Computed values

wurtzite CoO(0001) with 5.7 bridging OH per nm² (a model of cobalt's native oxide), reaction BuPO3H2 → O2P(OH)Bu* + H* (by O-H scission; BuPO3H2 = butylphosphonic acid), 1.40 nm² cell, gas at 10 Pa
functional: transition-state theory on HSE06-D3(BJ)//r2SCAN+rVV10
remark: r2SCAN+rVV10 missed its lab check on sticking probabilities; an upper limit; no saddle was found
log10 of the reaction probability at 250 °C: 0.0